DFT results

rev-vdW-DF2 predicts that the CCCHCHCHCC/Ru(10-15) adsorption system has a q_ads (Bader) of -1.34 e, a change in work function due to adsorption of one adsorbate per 1.35 nm² of -0.29 eV and a maximum harmonic vibrational wavenumber of the adsorbate of 3078 cm⁻¹.